Calculations on tetragonal AlCsTe2 in I4/mcm, #140 with r2SCAN (remark: doubtful) yield a conduction-band effective mass of 0.43 mₑ.
Calculations on an Ag_{Al} center in rhombohedral AlBiO3 in R3c, #161 (1 of 8 replaced) with r2SCAN yield a substitution energy E_sub of 9.68 eV.
Calculations on monoclinic AgNCO in P2_1/m, #11 with r²SCAN+D3(BJ) yield a conduction-band effective mass of 1.59 mₑ.
Calculations on the (100) face of tetragonal Ti3Se in I-4, #82 (t_film = 10.1 Å) with PBEsol yield a D(E) averaged from about 0.2 eV below to about 0.2 eV above EF of 1.149 states/eV per atom.
Calculations on a neutral F interstitial in CdHgZnS3 in P3m1 (24-atom cell) with PBEsol (remark: doubtful) yield a total spin moment per cell of 0.425 μB and a highest spin magnetic moment among all atomic sites of 0.032 μB.
With r2SCAN, we obtain for the (110) face of tetragonal In4Ir5Fe in P4/mmm, #123 (t_film = 8.5 Å) a D(E) averaged from about 0.2 eV below to about 0.2 eV above EF of 0.543 states/eV per atom, a near-EF spin polarization of -9.27 % and a highest spin magnetic moment among all atomic sites of 3.427 μB.
Calculations on the (11-20) surface of BaRh2Zn in R3m (6.6 Å film) with PBEsol yield a surface energy σ of 1.27 J/m2.
With PBEsol+DMFT, we obtain for tetragonal TaHfVC3 in I4mm, #107 a maximum long-time d-shell magnetic moment in the paramagnetic phase of 0.289 μB, a maximum instantaneous local moment of a d shell of 1.780 μB and a quasiparticle mass enhancement of 1.200.
Calculations on the (10-11) face of rhombohedral SnAg6Mg8 in R-3, #148 (t_film = 12.8 Å) with PBEsol yield a workfunction of 4.03 eV.
Calculations on a (001) film of Sr2Pd (about 10 Å thick, with Ca for the outermost Sr) with PBEsol+SOC yield a D(E) averaged from about 0.2 eV below to about 0.2 eV above EF of 0.657 states/eV per atom.
With LDA, we obtain for monoclinic Ni7Pt2FeMn in Cm, #8 a D(E) averaged from about 0.4 eV below to about 0.4 eV above EF of 1.347 states/eV per atom, a near-EF spin polarization of -30.65 % and a highest spin magnetic moment among all atomic sites of 3.080 μB.
Calculations on La2Pd2Zn in C2/m with HSE06 yield a V/N of 23.1 Å3/atom.
Calculations on the (010) face of monoclinic ZrTl2Se3 in P2_1/m, #11 (t_film = 6.0 Å) with HSE03 yield a theoretical E_gap of 1.97 eV.
With HSE12, we obtain for monoclinic Au6Pd5 in C2/m, #12 a D(E) averaged from about 0.4 eV below to about 0.4 eV above EF of 0.326 states/eV per atom.
With PBEsol, we obtain for TlSbTeO6 in P312 a V/N of 16.6 Å3/atom.
Calculations on a Lu_{Sr} center in tetragonal SnSr2O4 in P4_2/ncm, #138 (1 of 8 replaced) with PBEsol yield a substitution energy E_sub of 0.13 eV.